First-principles data

When Sc₂AgIn (Fm3̄m) is calculated with hybrid DFT (HSE06), the DOS within ~0.2 eV of EF is 0.504 states/eV per atom and the average band velocity magnitude at EF is 4.024 10⁵ m/s.

When Y₂SiTe (P4/mmm) is calculated with TM, the DOS within ~0.2 eV of EF is 0.257 states/eV per atom and the average band velocity magnitude at EF is 5.039 10⁵ m/s.

When Ge₃SeS₅ (R3) (cell parameters taken from Pt₃SeS₅) is calculated with rVV10, the DOS within ~0.2 eV of EF is 0.212 states/eV per atom.

We ran DFT (r2SCAN) on Au₂SiSb (R3̄m) and found that its DOS within ~0.2 eV of EF is 0.384 states/eV per atom, its average band velocity magnitude at EF is 11.10 10⁵ m/s, its isotropically averaged Drude plasma energy is 8.613 eV, its ωp (basal plane) is 8.898 eV, its c-axis unscreened plasma energy is 8.013 eV and its product of resistivity and electron mean free path, averaged over directions is 8.473 10⁻¹⁶ Ω m².